Computed values

According to r2SCAN, a metal with a share of the trapped electrons at an O vacancy (charge 0) in amorphous In-Ga-Zn-O (In:Ga:Zn = 4:2:3) (remark: such values missed their lab check, which had only other elements; a learned potential made the glass; some sites may ionize in a larger cell; some sites include a lasting rearrangement of the glass) has a size of the quadrupole coupling C_Q of ¹¹⁵In (mean over 24 sites where that is In) of 230 MHz, a size of the quadrupole coupling C_Q of ¹¹⁵In (lowest of 24 sites where that is In) of 85 MHz, a size of the quadrupole coupling C_Q of ¹¹⁵In (highest of 24 sites where that is In) of 453 MHz, a scatter (1σ) of the size of the quadrupole coupling C_Q of ¹¹⁵In (over 24 sites where that is In) of 90 MHz, a size of the quadrupole coupling C_Q of ¹¹⁵In (mean over the 4 sites where it's bonded to 3 O) of 310 MHz and a size of the quadrupole coupling C_Q of ¹¹⁵In (mean over the 13 sites where it's bonded to 4 O) of 238 MHz.